Simulation summary

Task: estimate the HSE12s result for hexagonal ScGa2 in P6/mmm, #191 (remark: without LO-TO splitting).
Answer: maximum zone-center phonon frequency (no LO-TO splitting) 252 1/cm